Computed values

Crystal  Space group  System  Functional  Result
trigonal In3Ga3As5Sb  P3m1  neutral As vacancy (site 2 of 5), 48-atom cell  DFT-HSE06  computed E_gap (HOMO-LUMO) 0.000 eV
orthorhombic GaAl2F9  Cmmm  F-site S (site 4 of 4), 1 in 18  HSE06@PBE  computed E_gap (HOMO-LUMO) 2.119 eV; total spin magnetic moment of the cell 1 Bohr magnetons; maximum site-projected spin moment 0.478 Bohr magnetons
BiSbSe3  R3m  neutral Sb-on-Se antisite (next to 3 Sb), under -0.5% of biaxial strain in the (0001) plane, 35-atom cell  PBE+D3(BJ)  computed E_gap (HOMO-LUMO) 0.000 eV
hexagonal ordered Sn1.5Ge1.5N4  P-6  neutral N vacancy (next to 2 Ge and 1 Sn), 28-atom cell  DFT-PBEsol  computed E_gap (HOMO-LUMO) 0.000 eV
orthorhombic RuPdSi2  Pmn2_1  -  DFT-PBEsol  computed E_gap (HOMO-LUMO) 0.000 eV
trigonal ordered In0.5Ga0.5N  P3m1  neutral In vacancy (site 2 of 3), 36-atom cell  DFT-PBEsol  computed E_gap (HOMO-LUMO) 0.000 eV
cubic ordered Sn0.125Si0.875  P-43m  Si-site In (next to 4 Si), 1 in 28  revTPSS  computed E_gap (HOMO-LUMO) 0.000 eV
trigonal Al2NP  P3m1  neutral P-on-Al antisite defect (3-fold site), 36-atom cell  DFT-PBE  computed E_gap (HOMO-LUMO) 0.000 eV